When an O vacancy holding one H (charge 0; as H on metal; the missing O was bonded to 2 In, 1 Ga and 1 Zn; nearest metals Ga at 2.1 Å, In at 2.2 Å, Zn at 2.3 Å, In at 2.3 Å and Zn at 3.3 Å) in amorphous InGaZnO4 is calculated with HSE (remark: not checked against measurements; a learned potential made the glass; the structure isn't a minimum in HSE06; it may ionize in a larger cell), the energy relative to the average of the two neighboring charge states (positive if this form is never stable) is 0.30 eV.